[GGA-PBEsol] interstitial C at the Σ27 35.4° asymmetric GB (1 -4 1)/(-11 -4 5) in fcc Rh, MLFF-screened site, rank 92 out of 129 counting from the most stable, areal solute concentration 1.09 atoms/nm² (remark: not checked against measurements): segregation energy from its most stable site in bulk Rh (negative if bound) = 0.27 eV